Simulation summary

CH4 on the bare iridium (111) surface, adsorbed without dissociation, 0.98/nm² by vdW-DF2 (remark: the same calculation in r2SCAN+rVV10 missed its lab check) => adsorption energy (negative if bound) -0.14 eV
gaseous Zr(C5Me5)(BH4)3, from the crystal with space group P-1, 2 formula units per primitive cell by rev-vdW-DF2 => total dipole moment μ_tot 5.56 D, mean r(Zr–C) 2.527 Å, mean r(Zr–B) 2.357 Å
the gas-phase dissociation n-C4F9 → C2F5 + C2F4, parent molecule: nonafluorobutyl radical by PBE0-D3(BJ)//ωB97X-D3(BJ) (remark: not checked against measurements) => D_0 1.48 eV
electron attachment to an isolated Sc(NCO)3 molecule with dissociation into neutral Sc(NCO)2 and the NCO⁻ anion by ωB97M-V//ωB97X-D3(BJ) (remark: not checked against measurements) => thermochemical onset at 0 K 1.70 eV
a-In–Ga–Zn–O with cation ratio In:Ga:Zn = 1:1:4, O atom (neighbours Zn at 1.95 Å (which has 4 O), Zn at 1.97 Å (4 O), Zn at 1.99 Å (2 O), Zn at 2.01 Å (3 O); 2.48 Å from the defect) at an O vacancy holding one H (charge -1; as H on metal; the missing O was bonded to 1 In and 3 Zn; nearest metals Zn at 1.6 Å, Zn at 1.8 Å, In at 2.0 Å, Zn at 2.1 Å and Zn at 3.5 Å) by LAK on r2SCAN geometries (remark: such values missed their lab check; a learned potential made the glass; it may ionize in a larger cell; metals trap two of the electrons, and in HSE06 such forms are almost never as stable as charge +1) => ¹⁷O C_Q -2.37 MHz, electric field gradient asymmetry parameter 0.54
an isolated pair of neutral Li and Fe atoms, lowest electronic state found, relative to the separate atoms by scalar-relativistic CCSD(T) (remark: not checked against measurements) => E_int at R = 0.3 Å 705.3 eV, E_int at R = 0.35 Å 476.6 eV, E_int at R = 0.4 Å 334.4 eV, E_int at R = 0.45 Å 242.7 eV, E_int at R = 0.5 Å 181.0 eV, E_int at R = 0.6 Å 105.9 eV
gas-phase dissociation SnH2(PMe3)⁺ → SnH2 + PMe3⁺ by ωB97M-V//ωB97X-D3(BJ) (remark: not checked against measurements) => 0 K dissociation energy 2.13 eV
stepped silicon (001)-(2×1) surface, rebonded SB edge structure, all other surface sites capped by H, reaction GaCl3(g) → GaCl2* + Cl* (dissociative adsorption) at two neighbouring rebonded atoms at a step's foot (bare Si and bare Si), surface supercell of 4.73 nm² by HSE06-D3(BJ)//r2SCAN+rVV10 (remark: not checked against measurements) => reaction energy with the separated reactants as the zero of energy, to the product -3.25 eV
orthorhombic OsB2, structure optimized with r2SCAN, axes chosen so that b > c > a by HSE06 + Boltzmann transport with a constant mean free path (remark: not checked against measurements) => three-axis average of the transverse orbital MR at a field-mean free path product of 100 T nm 0.48 %, three-axis average of the transverse orbital MR at a field-mean free path product of 1000 T nm 21 %, three-axis-averaged longitudinal orbital magnetoresistance at Bλ = 100 T·nm 0.12 %, three-axis-averaged longitudinal orbital magnetoresistance at Bλ = 1000 T·nm 4.3 %
gaseous RuOBr⁺, singlet, cation of: bromooxoruthenium by ωB97X-D3(BJ) (remark: a ground state's spin is unsure) => r(Ru-O) 1.562 Å, r(Ru-Br) 2.274 Å, ∠Br–Ru–O 145 degrees
Ru2Al3 (I4/mmm, no. 139), Cl_i diffusion, at the highest saddle for diffusion within the (001) plane, Cl next to 5 Al and 1 Ru, host Ru displaced off the lattice sites by r²SCAN => vibrational quantum of Cl for the lower of two modes orthogonal to the reaction coordinate (rigid host) 36 meV, vibrational quantum of Cl for the higher of two modes orthogonal to the reaction coordinate (rigid host) 62 meV
gaseous Ga2(C6H12NO)2(Me)4 in the saturated vapor over solid Ga2(C6H12NO)2(Me)4 (C6H12NO has SMILES CC([O-])=NC(C)(C)C), molecular crystal, space group P-1, hypothetical packing copied from the Al analogue by r2SCAN+rVV10//rev-vdW-DF2 (remark: the same calculation in rev-vdW-DF2 missed its lab check on differences between like compounds; melting and decomposition are ignored; a free molecule has an imaginary mode) => equilibrium mole fraction at the temperature corresponding to a vapor pressure of 1 mmHg 0.00032